According to SevenNet-0 (machine-learned potential), Hf2 Si6 Ti1 (#21) has a Hill-averaged shear modulus G$_H$ of 56.19 GPa, an isotropic Young's modulus in the Voigt–Reuss–Hill (VRH) scheme of 148.9 GPa, a VRH Poisson's ratio of 0.325, a polycrystalline P-wave velocity of 5.612 km s⁻¹, an aggregate shear-wave velocity V$_S$ of 2.856 km s⁻¹ and a Debye temperature from elastic constants of 383.3 K.
According to MACE-MPA-0 (machine-learned potential), Al1 Ta1 W6 (#123) has a Hill-averaged shear modulus G$_H$ of 98.11 GPa, an isotropic Young's modulus in the Voigt–Reuss–Hill (VRH) scheme of 264.7 GPa, a C$_{11}$ of 433.4 GPa, a C$_{12}$ of 227.6 GPa, a C$_{13}$ of 224.1 GPa and a C$_{33}$ of 412.6 GPa.
At the BLYP level, PbAg2Se2 (P-3m1) shows a Hill-averaged shear modulus G$_H$ of 14.21 GPa, an isotropic Young's modulus in the Voigt–Reuss–Hill (VRH) scheme of 38.28 GPa, a C$_{11}$ of 61.32 GPa, a C$_{12}$ of 30.00 GPa and a C$_{13}$ of 31.50 GPa.
At the PET-MAD-S 1.6 (machine-learned potential) level, Mg1 S2 Se2 Te2 Zn5 (#1) shows a Hill-averaged shear modulus G$_H$ of 26.24 GPa, an isotropic Young's modulus in the Voigt–Reuss–Hill (VRH) scheme of 68.08 GPa, a maximum zone-centre vibrational frequency of the computational cell of 350.1 cm-1, an excess enthalpy over a mechanical mixture of Cm Zn$_3$SSeTe and Cm Mg$_3$SSeTe of 18.29 meV/atom, a VRH Poisson's ratio of 0.297 and a polycrystalline P-wave velocity of 4.363 km s⁻¹.